Simulation summary

- Cs2MnF5 (space group P4/mmm): r2SCAN+U Pugh's ductility index (B/G) 1.79, longitudinal elastic wave velocity (vl) 3.19 km s⁻¹, shear wave velocity 1.80 km s⁻¹, average sound velocity 2.00 km s⁻¹, θ_Debye 214 K, minimum phonon thermal conductivity 0.49 W/(m K)
- HfFe6Ge6 (space group P6/mmm): r²SCAN (remark: metallic, and in good metals electrons carry most of the heat) Pugh's ductility index (B/G) 1.64, longitudinal elastic wave velocity (vl) 5.47 km s⁻¹, shear wave velocity 3.17 km s⁻¹, average sound velocity 3.52 km s⁻¹, θ_Debye 437 K, minimum phonon thermal conductivity 1.1 W/(m K)
- tetragonal CuFe₂MnN (space group P4/mmm, tetragonal): r²SCAN (remark: metallic, and in good metals electrons carry most of the heat) Pugh's ductility index (B/G) 3.04, longitudinal elastic wave velocity (vl) 5.91 km s⁻¹, shear wave velocity 2.82 km s⁻¹, average sound velocity 3.18 km s⁻¹, θ_Debye 422 K, minimum phonon thermal conductivity 1.3 W/(m K)
- rhombohedral ZrScAs₂ (space group R3̄m, rhombohedral): r²SCAN (remark: metallic, and in good metals electrons carry most of the heat) Pugh's ductility index (B/G) 1.63, longitudinal elastic wave velocity (vl) 5.80 km s⁻¹, shear wave velocity 3.37 km s⁻¹, average sound velocity 3.74 km s⁻¹, θ_Debye 408 K, minimum phonon thermal conductivity 0.94 W/(m K)